DFT results

r²SCAN+rVV10 predicts that CaF2 (Fm-3m) has a net magnetic moment of 0.00 μB per atom.

r²SCAN+rVV10 predicts that BPS4 (boron thiophosphate) (I222) has a net magnetic moment of 0.00 μB per atom.

r2SCAN gives La4Ni2CdSn (P21/m) a net magnetic moment of 0.00 μB per atom.

r2SCAN gives Dy3Ni6Si2 (Im-3m) (remark: 4f moments left out) a net magnetic moment of 0.00 μB per atom.

r2SCAN gives RbTaWO6 (Ima2) a net magnetic moment of 0.00 μB per atom.

r²SCAN+rVV10 gives Si(BO3)Cl (P21) a net magnetic moment of 0.00 μB per atom.

r2SCAN predicts that Rh6Sn5B2 (P-62m) has a net magnetic moment of 0.00 μB per atom.

PBE gives B2 YRh (Pm-3m) a net magnetic moment of 0.00 μB per atom.

r2SCAN predicts that K2Ag2Ca3Br10 (C2/m) has a net magnetic moment of 0.00 μB per atom.

PBE gives OsAl3 (P6_3/mmc) a net magnetic moment of 0.00 μB per atom.

PBE gives Co5Ir3P4 (P-43m) a net magnetic moment of 0.00 μB per atom.

r2SCAN gives RhCu7 (Fm-3m) a net magnetic moment of 0.00 μB per atom.

r2SCAN predicts that Co15Ir8B6 (Fm-3m) has a net magnetic moment of 0.98 μB per atom.

r²SCAN+rVV10 predicts that antifluorite potassium hexachloroplatinate (Fm-3m) has a net magnetic moment of 0.00 μB per atom.

rev-vdW-DF2 gives MgSeO3 (magnesium selenite) (R-3) a net magnetic moment of 0.00 μB per atom.

r²SCAN+rVV10 predicts that antifluorite Li2Se (Fm-3m) has a net magnetic moment of 0.00 μB per atom.

r2SCAN gives Ra5Sc4O11 (Cmce) a net magnetic moment of 0.00 μB per atom.

r2SCAN predicts that Gd3Ni (Cmcm) has a net magnetic moment of 5.99 μB per atom.

r2SCAN gives Na3BS3 (sodium orthothioborate) (C2/c) a net magnetic moment of 0.00 μB per atom.

r²SCAN+rVV10 predicts that Na3YBr6 (sodium yttrium bromide) (C2/m) has a net magnetic moment of 0.00 μB per atom.

r²SCAN+rVV10 gives HfV2C (P4/nmm) a net magnetic moment of 0.00 μB per atom.

r²SCAN+rVV10 predicts that La2IrAu (Fm-3m) has a net magnetic moment of 0.00 μB per atom.

PBE predicts that RuB (ruthenium monoboride) (P6_3/mmc) has a net magnetic moment of 0.00 μB per atom.

r2SCAN predicts that CaAgAs (P4/nmm) has a net magnetic moment of 0.00 μB per atom.